LC-ωPBE gives a near-interface Si dangling bond backed by three O, SiO2 on Si0.75Ge0.25(001) strained to Si (3.6 Å into the amorphous SiO2 from interface 2, total charge 0, reaction: Si• + H2O → Si-OH + H) (remark: one path at one site in one model; the bonds that change differ from those named; the released atom ends up bonded, not free; not checked against measurements) an ETS relative to neutral DB + H2O(g) of 0.64 eV and an EFS − E(DB⁰) − E(H2O, gas) of -1.58 eV.